Computed values

formula  space group  functional  width of the energy window containing the central 80% of the filled copper d-orbital weight [eV]
SrCuGe  P63/mmc  r²SCAN  1.29